First-principles data

Calculations on the gas-phase protonolysis CpIn + PH$_{3}$ → In(PH$_{2}$) + CpH with ωB97M-V//ωB97X-D3(BJ) yield an Eckart tunneling correction factor for the highest transition state at 100 °C of 3.4, an Eckart tunneling correction factor for the highest transition state at 200 °C of 2.1, an Eckart tunneling correction factor for the highest transition state at 300 °C of 1.6 and an Eckart tunneling correction factor for the highest transition state at 400 °C of 1.4. Calculations on the gas-phase oxidative addition Mo(EtCp)2 + SiH4 → MoH(EtCp)2(SiH3) with ωB97M-V//ωB97X-D3(BJ) (remark: spin-contaminated) yield an Eckart tunnelling factor κ for the highest singlet-path TS at 100 °C of 1, an Eckart tunnelling factor κ for the highest singlet-path TS at 200 °C of 1, an Eckart tunnelling factor κ for the highest singlet-path TS at 300 °C of 1 and an Eckart tunnelling factor κ for the highest singlet-path TS at 400 °C of 1. With ωB97M-V//ωB97X-D3(BJ), we obtain for the exchange reaction AlH$_{2}$(CH$_{3}$)(g) + SiH$_{4}$(g) → AlH$_{3}$(g) + SiH$_{3}$CH$_{3}$(g) an Eckart tunneling correction factor for the highest transition state at 100 °C of 1.1, an Eckart tunneling correction factor for the highest transition state at 200 °C of 1.1, an Eckart tunneling correction factor for the highest transition state at 300 °C of 1 and an Eckart tunneling correction factor for the highest transition state at 400 °C of 1. Calculations on IrCl3 + CH4 → IrH(CH3)Cl3 (gas phase, oxidative addition) with ωB97M-V//ωB97X-D3(BJ) yield an Eckart tunnelling factor for the highest-energy transition state of the triplet pathway at 100 °C of 1.4, an Eckart tunnelling factor for the highest-energy transition state of the triplet pathway at 200 °C of 1.2, an Eckart tunnelling factor for the highest-energy transition state of the triplet pathway at 300 °C of 1.2 and an Eckart tunnelling factor for the highest-energy transition state of the triplet pathway at 400 °C of 1.1. With ωB97M-V//ωB97X-D3(BJ), we obtain for the gas-phase ligand exchange Pt(CH3)F5 + Al(CH3)3 → Pt(CH3)2F4 + Al(CH3)2F an Eckart tunnelling factor for the highest-energy transition state of the triplet pathway at 100 °C of 1, an Eckart tunnelling factor for the highest-energy transition state of the triplet pathway at 200 °C of 1, an Eckart tunnelling factor for the highest-energy transition state of the triplet pathway at 300 °C of 1 and an Eckart tunnelling factor for the highest-energy transition state of the triplet pathway at 400 °C of 1. Calculations on the gas-phase protolysis Ga(CH3)3 + CH3CH2OH → Ga(CH3CH2O)(CH3)2 + CH4 with ωB97M-V//ωB97X-D3(BJ) yield an Eckart tunneling correction factor for the highest transition state at 100 °C of 3.6, an Eckart tunneling correction factor for the highest transition state at 200 °C of 2.2, an Eckart tunneling correction factor for the highest transition state at 300 °C of 1.7 and an Eckart tunneling correction factor for the highest transition state at 400 °C of 1.5. Calculations on the gas-phase formation of Al(OH)$_{2}$Cl and CH$_{4}$ from Al(CH$_{3}$)(OH)Cl and H$_{2}$O by protonolysis with ωB97M-V//ωB97X-D3(BJ) yield an Eckart tunneling correction factor for the highest transition state at 100 °C of 1, an Eckart tunneling correction factor for the highest transition state at 200 °C of 1, an Eckart tunneling correction factor for the highest transition state at 300 °C of 1 and an Eckart tunneling correction factor for the highest transition state at 400 °C of 1. With ωB97M-V//ωB97X-D3(BJ), we obtain for the gas-phase reaction Ru(EtCp)(dmpd) + Si(NH2)4 → Ru(EtCp)(NH2) + Si(NH2)3(CH(C(CH2)(CH3))2) (second reactant: a molecular model of an amino group; surface modeled: silicon nitride; dmpd: 2,4-dimethylpentadienyl) (remark: another of the model's groups binds in the highest saddle, which may lie too low) an Eckart tunneling correction factor for the highest transition state at 100 °C of 1, an Eckart tunneling correction factor for the highest transition state at 200 °C of 1, an Eckart tunneling correction factor for the highest transition state at 300 °C of 1 and an Eckart tunneling correction factor for the highest transition state at 400 °C of 1. With ωB97M-V//ωB97X-D3(BJ), we obtain for the gas-phase ligand exchange Ru(C2H5)Cp(CO)2 + TiCl4 → RuCpCl(CO)2 + Ti(C2H5)Cl3 an Eckart tunneling correction factor for the highest transition state at 100 °C of 1, an Eckart tunneling correction factor for the highest transition state at 200 °C of 1, an Eckart tunneling correction factor for the highest transition state at 300 °C of 1 and an Eckart tunneling correction factor for the highest transition state at 400 °C of 1. Calculations on the gas-phase reaction Rh(hfac)(CO)$_{2}$ + HCl → RhCl(CO)$_{2}$ + Hhfac (Hhfac: hexafluoroacetylacetone (enol), hfac: hexafluoroacetylacetonate) with ωB97M-V//ωB97X-D3(BJ) yield an Eckart tunneling correction factor for the highest transition state at 100 °C of 1, an Eckart tunneling correction factor for the highest transition state at 200 °C of 1, an Eckart tunneling correction factor for the highest transition state at 300 °C of 1 and an Eckart tunneling correction factor for the highest transition state at 400 °C of 1. Calculations on the gas-phase protolysis Co(EtCp)2 + HI → Co(EtCp)I + EtCpH (EtCpH: 1-ethylcyclopentadiene) with ωB97M-V//ωB97X-D3(BJ) yield an Eckart tunneling factor at the highest transition state at 100 °C, quartet path of 1, an Eckart tunneling factor at the highest transition state at 200 °C, quartet path of 1, an Eckart tunneling factor at the highest transition state at 300 °C, quartet path of 1 and an Eckart tunneling factor at the highest transition state at 400 °C, quartet path of 1. With ωB97M-V//ωB97X-D3(BJ), we obtain for the addition reaction RuOF$_{4}$ + HBr → Ru(OH)BrF$_{4}$ in the gas phase (remark: spin-contaminated) an Eckart tunnelling factor for the highest-energy transition state of the triplet pathway at 100 °C of 2, an Eckart tunnelling factor for the highest-energy transition state of the triplet pathway at 200 °C of 1.5, an Eckart tunnelling factor for the highest-energy transition state of the triplet pathway at 300 °C of 1.3 and an Eckart tunnelling factor for the highest-energy transition state of the triplet pathway at 400 °C of 1.2.